rev-vdW-DF2 predicts that RuAl5 [No. 140] has a D(E) averaged from about 0.4 eV below to about 0.4 eV above EF of 0.460 states/eV per atom.